When gaseous CH3CF2CH3 (name: 2,2-difluoropropane) is calculated with G0W0@ωB97X-D3(BJ)//ωB97X-D3(BJ) (remark: not checked against measurements), the electron binding energy of occupied level 9, numbered downward from the highest with degenerate levels taken together is 20.9 eV, the electron binding energy of occupied level 10, numbered downward from the highest with degenerate levels taken together is 23.7 eV, the electron binding energy of occupied level 11, numbered downward from the highest with degenerate levels taken together is 25.8 eV, the electron binding energy of occupied level 12, numbered downward from the highest with degenerate levels taken together is 37.1 eV and the electron binding energy of occupied level 13, numbered downward from the highest with degenerate levels taken together is 38.7 eV.